Computed values

1. rhombohedral Al2AsSb in R3m, +4.5% [1-100]/[0001] shear strain: PET-OMAD-S (machine-learned potential) E_strained − E_unstrained 4.359 meV atom⁻¹, shear stress σs 1.188 GPa
2. tetragonal TlSbO2 in P4mm: PBEsol+D3(BJ) electron effective mass m* 0.23 m0
3. orthorhombic Ge3Sn in Cmmm: DFT-r2SCAN mean atomic volume 21.5 Å³ per atom
4. tetragonal HfZrSi2O8 in I-4m2: SevenNet-0+D3(BJ) (machine-learned potential) formation energy -3.24 eV per atom
5. NbW3S8 in Imm2: r2SCAN+D3(BJ) d_max from S to its first coordination shell 2.455 angstrom
6. rhombohedral CdZnSeTe in R3m: DFT (LDA) mean atomic volume 26.9 Å³ per atom
7. Sn3Si5 in C2/c, -2.4% uniaxial strain along [100]: GFN1-xTB (tight binding) mean atomic volume 25.3 Å³ per atom
8. trigonal SiSn in P3m1: DFT-r2SCAN (remark: doubtful: it includes the strain energy of another functional's geometry) formation energy 0.18 eV per atom
9. niobium sulfide NbS2, two-dimensional crystal: GFN1-xTB (tight binding) density of states N(E) averaged over approximately EF ± 0.2 eV 1.476 states/eV per atom
10. hexagonal RhCo3 intermetallic in P-6m2: DFT-PBEsol magnetization M 1.42 Bohr magnetons per atom
11. Na2GaAlO4 in P-3m1: DFT-HSE06 calculated smallest direct gap 2.916 eV
12. monoclinic scandium aluminum indium nitride Sc4AlInN6 in C2/m, uniaxially strained by +0.5% along [010]: DFT-PBEsol unit-cell parameter a 5.460 angstrom, b lattice parameter 9.415 angstrom, lattice constant c 5.453 angstrom, volumetric mass density 5.098 g/cm³, average nearest-neighbor distance 2.164 angstrom, shortest bond length from N to its first coordination sphere 2.064 angstrom